{"compound": "TiN", "space_group": "Fm-3m, cubic", "system": "[111] tensile deformation with full transverse and shear relaxation", "method": "DFT (r2SCAN)", "remark": "past the first instability in r2SCAN", "shortest interatomic distance d(Ti–N) at the highest stress for pairs that were neighbours before straining [Å]": 2.4, "largest separation of initially neighbouring titanium and nitrogen atoms at the highest stress reached [Å]": 2.40}
{"compound": "one Sb atom on free-standing monolayer 1H-WSe2 with a vacancy of one W and all its six Se neighbours", "system": "where it lands, in a periodic sheet of 74 atoms", "method": "HSE06+rVV10 on r2SCAN+rVV10 geometries", "E_HOMO vs. vacuum level on the side with the atom [eV]": -5.58, "lowest unoccupied level relative to vacuum on the atom side [eV]": -5.00}
{"compound": "4H-SiC", "space_group": "P63mc", "system": "interstitial Si, net spin 1 μB at charge -1 and 0 μB at charge -2", "method": "HISS", "remark": "one charge is never the lowest (negative U); this method missed its lab check", "transition level ε(−/2−) measured from the VBM [eV]": 3.28, "transition level ε(−/2−) measured down from the CBM [eV]": 0.40}
{"compound": "tetragonal (P42/nmc) HfO2 with Ca on 6.25% of the cation sites and compensating vacancies on 3.12% of the O sites", "system": "clamped to the polar phase's (111) plane at 0% biaxial strain, in its own lowest orientation, one quasi-random Hf30Ca2O62 cell", "method": "DFT-PBEsol", "remark": "not checked against measurements; the tetragonal cell is distorted, and is tetragonal only on average", "computed electronic band gap (counting any defect levels) [eV]": 4.09}